First-principles data

Task: estimate the DFT-LDA result for RhAl7 [P-6m2] (at 10 GPa).
Answer: DOS within ~0.2 eV of EF 0.340 states/eV per atom

Q: What does vdW-DF3-opt1 give for Sc4BiS3 [#47]?
A: The DOS within ~0.2 eV of EF is 0.528 states/eV per atom.

Task: estimate the GGA-PBEsol result for Pd2CuIn [#123] ((110) in-plane biaxial strain of -2%).
Answer: DOS within ~0.2 eV of EF 0.202 states/eV per atom, mean Fermi speed 6.586 10⁵ m/s, energy relative to the unstrained structure 9.919 meV atom⁻¹ and ⟨σ∥⟩ (tension positive) -5.262 GPa

Q: What does GGA-PBEsol give for Hf2Ir2Co2GaAl [P-4m2] (-1.6% biaxial strain in the (001) plane)?
A: The DOS within ~0.2 eV of EF is 0.480 states/eV per atom, the spin polarization near the Fermi level is 16.17 %, the largest local spin magnetic moment μ_spin is 0.795 Bohr magnetons, the energy relative to the unstrained structure is 4.686 meV atom⁻¹ and the ⟨σ∥⟩ (tension positive) is -2.613 GPa.

Q: What does SCAN give for LaCo2B2 [#139] (at the lattice parameters of LaTi2B2)?
A: The DOS within ~0.2 eV of EF is 0.851 states/eV per atom.

Task: estimate the r²SCAN result for ordered Cu2In0.5Al0.5 [#12].
Answer: DOS within ~0.2 eV of EF 0.211 states/eV per atom, G_VRH 50.42 GPa, Hill Young's modulus EH 133.9 GPa, Poisson's ratio (Hill) 0.328, speed of sound (longitudinal, polycrystalline) 4.935 km/s and transverse sound velocity vt of the polycrystalline aggregate 2.495 km/s

Q: What does r²SCAN give for Ti2Ta2Nb2C3 [#12] ((001) in-plane biaxial strain of +0.75%)?
A: The DOS within ~0.2 eV of EF is 0.488 states/eV per atom, the energy relative to the unstrained structure is 1.855 meV atom⁻¹ and the ⟨σ∥⟩ (tension positive) is 2.953 GPa.

Task: estimate the LAK result for LaPd3Ni2 [#191].
Answer: DOS within ~0.2 eV of EF 0.899 states/eV per atom